DFT results

Calculations on Fr₂KAuF₆ in Fm3̄m with r2SCAN yield a distance to the convex hull of 17 meV per atom, a volumetric mass density of 6.46 g cm⁻³ and a DFT+SOC formation energy of -2.292 eV/atom.
Calculations on Fe₈O₉ in P1̄ with r²SCAN+U yield a mean net atomic charge of Fe from Bader analysis of 1.55 e and a mean net atomic charge of O from Bader analysis of -1.37 e.
With r²SCAN+rVV10, we obtain for SrSb in P6₃/mmc a 5s orbital population per Sb atom (occupied states) of 1.8, a normalized first moment of the occupied Sb 5s projected density of states about EF of -8.41 eV, a 5p orbital population per Sb atom (occupied states) of 4.4 and a normalized first moment of the occupied Sb 5p projected density of states about EF of -1.47 eV.
With r²SCAN+rVV10 shifted to the HSE06 gap, we obtain for Cs₂AuVS₄ in Fddd a refractive index at 589 nm for light polarized along a of 2.88, an index of refraction along b at a wavelength of 589 nm of 3.13 and a refractive index nc at 589 nm of 2.61.
With r2SCAN, we obtain for CaCrCuAs₂ in I4̄m2 an average imaginary part of the interband relative permittivity (800–2500 nm) of 14.
With r2SCAN, we obtain for SmRhZn in Pnma an ε2^inter(3 eV) of 16 and an ε2^inter(5 eV) of 5.4.
Calculations on Al₂O₃ (alumina) in C2/m with r2SCAN yield an average Bader volume of Al of 3.3 Å^3 and an average Bader volume of O of 13.1 Å^3.
Calculations on LaRhAu2 in I4/mmm with r2SCAN yield a color coordinate L* of 77, a CIELAB a* of 3, a CIELAB b* of 2 and a CIELAB chroma of 3.
With r2SCAN, we obtain for C15 GdMg₂ a NN Mg–Mg separation of 3.04 angstrom and a closest Gd–Mg contact distance of 3.56 angstrom.
Calculations on Ca₂GaGeN in P2₁/m with r2SCAN yield a zz component of the Ga electric-field-gradient tensor in its principal axis system of 17.7 ×10²¹ V/m², a Ga-site field-gradient asymmetry parameter of 0.32, an absolute value of eQV_zz/h at the gallium nucleus of 73.1 MHz, a highest Ga NQR frequency of 37.1 MHz, a zz component of the Ge electric-field-gradient tensor in its principal axis system of -1.64 ×10²¹ V/m² and a Ge-site field-gradient asymmetry parameter of 0.02.
With r2SCAN, we obtain for ZrMn2Ni9 in P4/mmm an on-site magnetic moment m_Zr of -0.10 μ_B and an on-site magnetic moment m_Mn of 3.62 μ_B.
With r²SCAN+U, we obtain for Li₈NpO₆ in R3̄ a zz component of the O electric-field-gradient tensor in its principal axis system of -1.32 ×10²¹ V/m², an O-site field-gradient asymmetry parameter of 0.44, an absolute value of eQV_zz/h at the oxygen nucleus of 0.814 MHz and a highest O NQR frequency of 0.236 MHz.
With r2SCAN, we obtain for La₄Al₃Sn in Pmm2 a Drude plasma frequency of 1.97 eV, a √⟨v_F²⟩ of 2.78 ×10⁵ m/s, a bulk resistivity × electron mean free path of 37.9 ×10⁻¹⁶ Ω m², a plasma frequency along the direction where it is lowest of 0.73 eV, a largest intraband plasma frequency of 3.00 eV and an electrical resistivity times electron mean free path (ρ·λ) for transport along the best axis of 16.8 ×10⁻¹⁶ Ω m².
Calculations on Au₃Ge₂Sb₂ in C2/m with r2SCAN yield a shear elastic modulus of 16.0 GPa, an elastic modulus (E) of 44.9 GPa, a Poisson ratio of 0.40, a volumetric mass density of 10.2 g cm⁻³, an incompressibility K of 70.2 GPa and an AU of 0.91.
With r2SCAN, we obtain for Y₄GaN₃ in P6₃/mmc an Y 4d projected DOS at the Fermi level (states/eV per Y atom) of 0.31, a Ga 4s projected DOS at the Fermi level (states/eV per Ga atom) of 0.032, a Ga 4p projected DOS at the Fermi level (states/eV per Ga atom) of 0.38 and a N 2p projected DOS at the Fermi level (states/eV per N atom) of 0.024.
Calculations on Cu₆Zn₂Ga in C2/m with r2SCAN (remark: metallic, and in good metals electrons carry most of the heat) yield a K/G of 3.64, a longitudinal sound velocity of 4.69 km s⁻¹, a shear wave velocity of 2.10 km s⁻¹, a mean sound velocity vm of 2.37 km s⁻¹, a ΘD of 307 K and a minimum lattice thermal conductivity of 0.93 W/m-K.